Simulation summary

- 4H-carborundum, interstitial F neighboring an Al dopant on a Si site, lowest-energy configuration for each charge state: r²SCAN (remark: the pair may not be bound; not checked against measurements) Ω_rel for q = -2 with E_F at the valence-band maximum 12.7 Å3, relaxation volume in charge state -2 with the Fermi level at the conduction band minimum 12.0 Å3, dE_f/dε_∥ ((001) biaxial strain, tension positive, charge state -2, E_F = E_VBM) -249 meV/%, strain derivative of the defect formation energy for uniaxial stress along [100] (tensile strain positive), charge state -2, E_F at the VBM, minimum over defect orientations -105 meV/%, max ∂E_form/∂ε for [100] uniaxial stress, tension positive, maximum taken over orientations, charge state q = -2, ε_F = VBM -97 meV/%
- hafnium zirconate (Pc, #7), native O interstitial neighboring a Si dopant on a Hf site, polar orthorhombic phase, Hf and Zr in alternate (001) planes, charge -1, spin 1/2, about C1 symmetry, nucleus: O with 1 Si at 1.76 Å, 1 Hf at 2.18 Å and 1 Zr at 2.37 Å, 2.49 Å from the atom with the most spin: PBEsol on HSE06 geometries (remark: this charge is never the stable one) ¹⁷O Fermi contact term -10.1 MHz, anisotropic ¹⁷O hyperfine coupling constant b (A∥ = a + 2b) -8.29 MHz, C_Q(¹⁷O) -3.75 MHz, integrated spin magnetization in the atom's Voronoi volume 0.051 electrons
- the second transition state in the aqueous oxidation of the Ge-Si bond of Ge(SiH3)(OH)2-SiH3 (a cluster model of SiGe) by H2O2, 6 further explicit waters, etchant at 1 mol/L, multistep oxidation; at this point: H transfer: ωB97M-V/SMD//B3LYP-D4 Ge-Si Wiberg bond order (bond to the leaving group) 0.79, intrinsic atomic orbital (IAO) charge on the Ge center 0.72 e, net atomic charge of the leaving Si from IAO population analysis 0.64 e
- a-GaZnO (Ga:Zn = 5:1), Ga atom (bonded to 4 O; 3.00 Å from the defect) at an O vacancy (charge +2; the missing O was bonded to 3 Ga; nearest metals Ga at 1.9 Å, Ga at 2.2 Å, Ga at 2.3 Å, Ga at 3.0 Å and Ga at 3.5 Å): HSE06 on r²SCAN geometries (remark: such values missed their lab check; a learned potential made the glass) NQCC C_Q for Ga-71 -18.3 MHz